First-principles data

[DD-r2SCANH] Al5As2Sb3 (space group R3m), neutral Al vacancy (site 1 of 5), 40-atom cell (remark: doubtful): net spin moment of the cell = 0.250 μB, largest spin moment on one atom = 0.061 μB
[DFT-PBEsol] rock-salt gallium nitride (space group Fm-3m, No. 225), Ga-site Fe, 1/27 substitution (remark: doubtful): net spin moment of the cell = 1.364 μB, largest spin moment on one atom = 1.186 μB